Computed values

intermetallic NiPt in I4/mmm by r2SCAN meta-GGA => width of hyperbolic range 0.00 eV
NiCu in Pmmn by r2SCAN meta-GGA => width of hyperbolic range 0.00 eV
TaVB3 in Cmcm by r2SCAN meta-GGA => width of hyperbolic range 0.00 eV
tantalum niobium carbide Ta₅NbC₆ in C2/m by r2SCAN meta-GGA => width of hyperbolic range 0.00 eV
intermetallic PdAgAu in C2 by r2SCAN meta-GGA => width of hyperbolic range 0.00 eV
terbium platinum silicide TbPt₂Si₂ in I4/mmm by r2SCAN meta-GGA => width of hyperbolic range 0.00 eV
intermetallic LaPt₄Zn in Cmmm by r2SCAN meta-GGA => width of hyperbolic range 0.00 eV
palladium sulfide Pd₅S₂ in C2/c by r2SCAN meta-GGA => width of hyperbolic range 0.00 eV